1. tetragonal BaB2Se4 [I4/m, no. 87]: r²SCAN electron density of states mass 4.4 m_e, effective density of conduction states at 300 K 2.3e+20 per cm³, distance to the next conduction band 0.00 eV, hole mass 0.89 m_e, hole density of states mass 2.5 m_e, effective density of valence states at 300 K 1e+20 per cm³
2. triclinic C14H12CoN2O10 [P-1, no. 2]: r²SCAN+rVV10 energy above hull 160 meV/atom, cohesive energy 5.19 eV/atom, density 2.00 g/cm³
3. tetragonal BaAg8Al4 intermetallic [I4/mmm, no. 139]: r²SCAN resistivity times mean free path along worst axis 17.5 ×10⁻¹⁶ Ω m²
4. tetragonal PbMnS2O8 [P43212, no. 96]: r²SCAN+U magnetic moment 0.00 μB/atom